{"formula": "monoclinic MnSb2S4", "sg": "C2/m", "case": "+0.75% biaxial strain in the (001) plane", "xc": "r2SCAN meta-GGA", "magnetic moment per atom [μ_B/atom]": 0.7}
{"formula": "RbNiHfF7", "sg": "Cmcm", "xc": "r2SCAN meta-GGA", "magnetic moment per atom [μ_B/atom]": 0.2}